With GGA-PBEsol, we obtain for NbCoSi (space group Imma) an E_form of -0.73 eV atom⁻¹.

With PET-OMat-S (machine-learned potential), we obtain for La2Ru3CoPb4 (space group P-4m2) an E_form of 0.09 eV atom⁻¹.

Calculations on Hf4Cr2IrRh (space group P4/mmm) with OFR2 (remark: doubtful: it includes the strain energy of another functional's geometry) yield an E_form of -0.47 eV atom⁻¹.

Calculations on AlB2N3 (space group P-6m2) with r2SCAN+rVV10 yield an E_form of -0.64 eV atom⁻¹.

Calculations on NbTi2Si3C6 (space group P3m1) with GGA-PBEsol yield an E_form of -0.01 eV atom⁻¹.

Calculations on Cd2HfZrN4 (space group P2/m) with GGA-PBEsol yield an E_form of -0.82 eV atom⁻¹.

With GGA-PBEsol, we obtain for InScGe2O7 (space group C2/m) (C2 ordered phase, 67% dissimilar pairs) an E_form of -2.17 eV atom⁻¹.

With GGA-PBEsol, we obtain for Sr2CuAuIn4 (space group Amm2) an E_form of -0.44 eV atom⁻¹.

Calculations on HgInTeI (space group P3m1) with LDA yield an E_form of -0.40 eV atom⁻¹.

With vdW-DF2, we obtain for RuFe3Zn4 (space group P4/mmm) an E_form of 0.13 eV atom⁻¹.

With GGA-PBEsol, we obtain for Sr3HfGeO7 (space group I4mm) an E_form of -2.92 eV atom⁻¹.

With BEEF-vdW, we obtain for Fe6GaCd (space group P4/mmm) an E_form of 0.09 eV atom⁻¹.

Calculations on Ti4WC4N (space group R-3m) with r²SCAN yield an E_form of -1.05 eV atom⁻¹.

Calculations on FeWP2 (space group P-6m2) with LAK (remark: doubtful: it includes the strain energy of another functional's geometry) yield an E_form of -0.06 eV atom⁻¹.

Calculations on CsRbBr2Cl4 (space group R-3m) with PET-MAD-S 1.6 (machine-learned potential) yield an E_form of -1.30 eV atom⁻¹.

Calculations on zirconium dodecaboride (space group Fm-3m) with r²SCAN yield an E_form of -0.23 eV atom⁻¹.

With r²SCAN, we obtain for Zr2Nb3CrN6 (space group P3m1) an E_form of -1.31 eV atom⁻¹.

With OFR2, we obtain for Ni4ZnGaN2 (space group P-6m2) (remark: doubtful: it includes the strain energy of another functional's geometry) an E_form of 0.06 eV atom⁻¹.

With LDA, we obtain for RuPt4NiSi4 (space group Amm2) (remark: doubtful: it includes the strain energy of another functional's geometry) an E_form of -0.58 eV atom⁻¹.

With LDA, we obtain for Ga2Al4As5P (space group P3m1) an E_form of -0.43 eV atom⁻¹.

With WC, we obtain for Ti2TaOs (space group P4/mmm) (remark: doubtful: it includes the strain energy of another functional's geometry) an E_form of -0.33 eV atom⁻¹.

Calculations on GeBiTe3 (space group R-3) with LDA (remark: doubtful: it includes the strain energy of another functional's geometry) yield an E_form of -0.11 eV atom⁻¹.

Calculations on MnSn6 (space group Cmcm) with r²SCAN yield an E_form of 0.22 eV atom⁻¹.

With HSE, we obtain for Sn2ZnO3 (space group P21/m) (remark: doubtful: it includes the strain energy of another functional's geometry) an E_form of -1.21 eV atom⁻¹.

Calculations on Fe2Pt2PdNi2 (space group C2/m) with GGA-PBEsol yield an E_form of -0.11 eV atom⁻¹.

With LDA, we obtain for Sn2HfS4Se2 (space group C2/m) (remark: doubtful: it includes the strain energy of another functional's geometry) an E_form of -0.80 eV atom⁻¹.

Calculations on Al4B2As5Sb (space group P3m1) with rSCAN (remark: doubtful: it includes the strain energy of another functional's geometry) yield an E_form of -0.16 eV atom⁻¹.

Calculations on Pb2Si5C5Sn2 (space group R3m) with GGA-PBEsol yield an E_form of 0.48 eV atom⁻¹.

With MACE-MPA-0+D3(BJ) (machine-learned potential), we obtain for MgZn2O3 (space group P3m1) an E_form of -1.99 eV atom⁻¹.

Calculations on Ti2NbAl (space group P4/mmm) with MACE-MPA-0 (machine-learned potential) yield an E_form of -0.23 eV atom⁻¹.

With GGA-PBEsol, we obtain for RbCN (space group Pmmn) an E_form of -0.23 eV atom⁻¹. Experiment gives RbCN (Fm-3m) a formation enthalpy of -117 kJ/mol (298.15 K).

Calculations on Fe2Co (space group Cmcm) with r²SCAN yield an E_form of -0.14 eV atom⁻¹.